Calculated properties

DD-PBE0 on HSE06 geometries gives Cd on Zr's site in monoclinic ZrO2 in P21/c (charge -1, spin 1/2, about C1 symmetry, nucleus: Zr with 7 O at 1.99 to 2.32 Å, 4.71 Å from the atom with the most spin) (remark: this charge is never the stable one; the isotropic part is numerically unsure by about 3 MHz; the isotropic part lacks core polarization) an a_iso(⁹¹Zr) of -8.84 MHz.
DD-PBE0 on HSE06 geometries gives a W-for-Hf substitution in ZrHfO4 in #7 (polar orthorhombic phase, Hf and Zr in alternate (001) planes, charge -2, spin 1, about C1 symmetry, nucleus: Zr with 7 O at 2.04 to 2.27 Å, 3.42 Å from the atom with the most spin) (remark: hardly checked against measurements for such a metal; this charge is never the stable one; the isotropic part is numerically unsure by about 3 MHz; the isotropic part lacks core polarization) an a_iso(⁹¹Zr) of -8.02 MHz.
HSE06 predicts that Sc on Al's site next to Zr on Al's site in wurtzite AlN in P63mc (charge -1, spin 1, about Cs symmetry, nucleus: Zr with 5 N at 2.09 to 2.71 Å, part of the defect and with the most spin) (remark: hardly checked against measurements for such a metal; much of the isotropic part may be the PAW potential's error; the isotropic part is numerically unsure by about 3 MHz; the orbital term is left out, and may be large; the isotropic part lacks core polarization) has an a_iso(⁹¹Zr) of 20.3 MHz.
r2SCAN on HSE06 geometries predicts that La on Zr's site next to La on Zr's site in ZrSiO4 in I41/amd (charge +2, spin 2, about C2 symmetry, nucleus: Zr with 8 O at 2.05 to 2.30 Å, 2.11 Å from the atom with the most spin, mean of 2 alike) (remark: the defect's images may have set the spin's place; the isotropic part is numerically unsure by about 3 MHz; the isotropic part lacks core polarization; in a test radical the isotropic part was over 25% off the all-electron value) has an a_iso(⁹¹Zr) of 2.89 MHz.
r2SCAN on HSE06 geometries gives Ga on Si's site next to Zr on Si's site in α-quartz SiO2 in P3221 (charge 0, spin 1/2, about C1 symmetry, nucleus: Zr with 4 O at 1.90 to 2.05 Å, part of the defect, 2.05 Å from the atom with the most spin) (remark: HSE06, which gave the structure, may spread the hole too far; the isotropic part is numerically unsure by about 3 MHz; the isotropic part lacks core polarization; in a test radical the isotropic part was over 25% off the all-electron value) an a_iso(⁹¹Zr) of 13.2 MHz.